At the r2SCAN level, a gallium dopant on an aluminum site (Ga(Al)) in trigonal Al2In in P-3m1 (1 out of 18) shows an energy of substitution of 0.02 eV.

At the HSE06 level, the (010) surface plane of monoclinic SnGeSeTe in Cc (4.2 Å thick film) shows a VBM depth below vacuum of 5.00 eV.

According to LDA, orthorhombic Al4Ga2AsSb5 in Pmm2 has a calculated widest gap in the density of states around EF of 0.502 eV and a calculated HOMO-LUMO energy gap ΔEHL of 0.502 eV.

At the BEEF-vdW level, the (100) surface plane of tetragonal GaPt2YSi in P4/nmm (4.1 Å thick film) shows a mean density of states in a window of roughly ±0.2 eV centred on EF of 0.570 states/eV per atom.

At the MACE-MPA-0 (machine-learned potential) level, a neutral gold-on-indium antisite (Au(In)) (site 2 of 2) in tetragonal In4AuPd15 in P4/mmm (40-atom simulation cell, with respect to the elemental phases) shows an E_f of 1.55 eV.

According to LDA, tetragonal Ru2YGeSi in I4mm has a mean density of states in a window of roughly ±0.2 eV centred on EF of 0.522 states/eV per atom.

According to MACE-MPA-0 (machine-learned potential), a gallium dopant on a tin site (Ga(Sn)) in orthorhombic SnZrS3Se in Imm2 (1 out of 4) has an energy of substitution of 0.42 eV.

At the HISS level, tetragonal Cu5AgP in P4/mmm shows a mean density of states in a window of roughly ±0.4 eV centred on EF of 0.216 states/eV per atom.

According to r2SCAN, a neutral copper-on-lithium antisite (Cu(Li)) in monoclinic Cu2Li2TeO6 in C2/m (33-atom simulation cell) has a cell spin magnetic moment of 0.000 Bohr magnetons and a maximum atom-resolved spin moment of 0.651 Bohr magnetons.

According to PBEsol, the (11-20) surface of BaPtZn in P63/mmc (4.4 Å film) has a calculated band-gap energy of 0.00 eV.

At the PBEsol level, a zirconium dopant on an yttrium site (Zr(Y)) (site 1 of 2) in monoclinic InSc2Y3N6 in C2/m (1 out of 9) shows an energy of substitution of -0.70 eV.

According to HSE06+D3(BJ), monoclinic BiSb3S2Se4 in Pm has a ΔEf of -0.33 eV/atom.

According to PBEsol, CrPd9Cu2 in P4/mmm (remark: not the ground state) has an a of 3.824 Å and a length of lattice vector c of 11.43 Å.

According to r2SCAN, a barium dopant on a strontium site (Ba(Sr)) in orthorhombic AgAuSr in Pnma (1 out of 8) has an energy of substitution of 0.09 eV.

According to HSE06, the (10-10) surface plane of trigonal W7V2 in P-3m1 (11.4 Å thick film) has a mean density of states in a window of roughly ±0.2 eV centred on EF of 0.463 states/eV per atom.

At the r2SCAN level, the (100) surface plane of orthorhombic Mo3WC4 in Pmn2_1 (5.8 Å thick film) shows a surface energy σ of 3.66 J/m^2.

According to PET-OMat-S (machine-learned potential), a neutral zirconium-on-vanadium antisite (Zr(V)) in rhombohedral ZrVCN in R-3m (32-atom simulation cell, with respect to the elemental phases) has an E_f of -1.38 eV.

At the mBEEF level, ZnSe2 in Fm-3m shows a mean density of states in a window of roughly ±0.4 eV centred on EF of 0.574 states/eV per atom.

At the PBEsol level, the (010) surface plane of monoclinic ScY5N6 in C2/m (5.1 Å thick film) shows a surface energy σ of 2.62 J/m^2.

At the r2SCAN+rVV10 level, the (010) surface plane of monoclinic RhCoAs2 in P2_1/m (3.5 Å thick film) (remark: doubtful: it includes the strain energy of another functional's geometry) shows a surface energy σ of 0.79 J/m^2.

According to PBEsol, orthorhombic Zn2EuSiGe in Cmcm has an average distance from Ge to its 5 nearest neighbors of 2.519 Å.

According to Stillinger-Weber (force field), trigonal Zn3S2Te in P3m1 has a mean atomic volume of 22.9 Å³/atom.

At the PBEsol level, trigonal Zr3HfSb2P2 in P3m1 shows a mean atomic volume of 20.5 Å³/atom.

At the rVV10 level, a chlorine dopant on a selenium site (Cl(Se)) (site 2 of 3) in trigonal Ga3InTeSe3 in P3m1 (1 out of 12) shows an energy of substitution of 0.13 eV.